Compound; Symmetry; System; Theory; Remark; Result
SiS2; Pnnm; -; TM; -; calculated direct band gap 1.193 eV
ordered Ga₀.₂₅Al₀.₇₅As₀.₂₅Sb₀.₇₅; No. 156; -; r²SCAN; -; volume per atom 27.8 A^3/atom
RbHS; Cmcm; +2% biaxial strain in the (001) plane, other dimensions held; r²SCAN; -; total (electronic + ionic) dielectric constant 6.1
MoW7; P4/mmm; -; HSE; doubtful: it includes the strain energy of another functional's geometry; E_form 0.00 eV atom⁻¹
Cd2Pt3Si; R-3m; -; SevenNet-0 (machine-learned potential); -; E_form -0.51 eV atom⁻¹
ordered Mo₀.₅W₀.₅TiSiGe₃; No. 5; -; r²SCAN; -; "mean nearest-neighbour (NN) distance of tungsten for a coordination number of 14 2.900 angstrom; mean nearest-neighbour (NN) distance of molybdenum for a coordination number of 14 2.901 angstrom"
Nb5Au; P4/mmm; -; HSE; -; E_form -0.04 eV atom⁻¹
InIr₂Ti; No. 225; -; r²SCAN; -; "volumetric mass density 14.29 g/cm3; average nearest-neighbor distance 2.744 angstrom; cell length a 6.336 angstrom; mean distance d_avg of the 8 nearest atoms from the Ir site 2.744 angstrom"
RhCu2Zn4; I4/mmm; -; GGA-PBEsol; -; E_form -0.19 eV atom⁻¹
ordered SnS₀.₅Se₀.₅Te; No. 5; -; GGA-PBEsol; -; bulk elastic modulus 22 GPa
ordered Mg₀.₅Cd₀.₅SnPAs; No. 1; +3% uniaxial strain along [100], other dimensions held; HSEsol; -; "calculated direct band gap 1.061 eV; elastic strain energy 6.327 meV per atom; uniaxial tensile stress (negative in compression) 2.585 GPa"
ordered In₀.₄Ga₀.₆P; No. 160; -; HSE; -; E_form -0.41 eV atom⁻¹
AgAuTe₂; No. 156; -; HSE; -; "density of states N(E) averaged over approximately EF ± 0.2 eV 0.578 states/eV per atom; average vF 6.088 10⁵ m/s"
MgS₃Se₃Zn₅; No. 156; +2.4% biaxial strain in the (0001) plane; r²SCAN; -; "min. optical phonon freq. at Γ (imag. as negative) 34.15 cm^-1; mean clamped-ion dielectric constant 5.524; direction-averaged n(0) 2.350; ne − no -0.042"
Ca₄Pt; No. 221; on the lattice of Ca4Ni; HSE; -; min. optical phonon freq. at Γ (imag. as negative) 52.77 cm^-1
CdScZnZr; No. 99; -; MACE-MPA-0 (machine-learned potential); -; E_form -0.25 eV atom⁻¹
NaO₂Tb; No. 141; -; HSE; -; max. atomic spin moment ms 5.882 μB
InMgN₂V₄; No. 187; -; HSE; -; density of states N(E) averaged over approximately EF ± 0.2 eV 0.539 states/eV per atom
Cl₆In₂LaNa; No. 146; -; G0W0+BSE; doubtful; "ground-state direct-exciton binding energy 1.231 eV; energy of the lowest optically active exciton 5.429 eV; index of refraction n at a wavelength of 589 nm accounting for electron-hole attraction 1.799"
ScNiCuZn; F-43m; -; r²SCAN; -; "volumetric mass density 6.950 g/cm3; average nearest-neighbor distance 2.623 angstrom; cell length a 6.058 angstrom; mean distance d_avg of the 8 nearest atoms from the Sc site 2.623 angstrom"
Mo₂O₈PbSr; No. 82; -; PET-OMat-S (machine-learned potential); -; "lattice thermal conductivity at 300 K, averaged over x, y and z 1.063 W/(m·K); basal-plane (⊥ c) lattice thermal conductivity at T = 300 K 1.106 W/(m·K); κph ∥ c at 300 K 0.977 W/(m·K); orientation-averaged phonon thermal conductivity at 300 K for isotopically pure material 1.067 W/(m·K)"
InBiS2; P2/c; -; optB86b-vdW; -; density of states N(E) averaged over approximately EF ± 0.2 eV 0.139 states/eV per atom
Al₇P₂Sb₅; No. 160; -; r²SCAN; -; "min. optical phonon freq. at Γ (imag. as negative) 34.60 cm^-1; lattice thermal conductivity at 300 K, averaged over x, y and z 24.78 W/(m·K); basal-plane (⊥ c) lattice thermal conductivity at T = 300 K 27.79 W/(m·K); orientation-averaged phonon thermal conductivity at 300 K for isotopically pure material 25.24 W/(m·K)"
Al₆AsP₂Sb₃; No. 156; -; PET-OMat-S (machine-learned potential); -; E_form -0.29 eV atom⁻¹